DFT results

(101) surface of α-cristobalite SiO$_{2}$ with a single-silanol density of 4.9 nm⁻², surface O atom (bonded to H and Si, and to Hf of the adsorbate; level with the adsorbate-free surface's top heavy atom) beside the adsorbed product of the step O-Hf(NEtMe)3* + iPrOH → O-Hf(NEtMe)2(OiPr)* + HNEtMe (earlier: Hf(NEtMe)4 binds at O-H and loses NEtMe as HNEtMe), θ = 0.61 nm⁻² by r2SCAN ΔSCF on r2SCAN+rVV10 geometries (remark: its lab check passed, but had no case like this; the product may have lower forms) → O 1s binding energy (referenced to the vacuum level of the adsorbate-free surface, calibrated to one measured line) 538.79 eV, E$_{B}$(O 1s) − E$_{B}$(substrate O 1s) 0.82 eV, O 1s BE shift from the substrate line (initial-state part only) 0.72 eV, O 1s final-state shift vs. the substrate line 0.10 eV
hydroxylated ($\bar{1}$11) surface of monoclinic HfO$_{2}$ (2.3 terminal OH/nm², 2.3 bridging OH/nm², 2.3 H$_{2}$O/nm²), surface O atom (bonded to 4 Hf; 3.0 Å below the surface's top heavy atom; one of 6 alike) by PBEsol ΔSCF on r2SCAN+rVV10 geometries (remark: its lab check passed, but had no case like this) → O 1s core-electron binding energy (CEBE) relative to vacuum after calibration to a single measured line 535.23 eV, E$_{B}$(O 1s) − E$_{B}$(substrate O 1s) 0.35 eV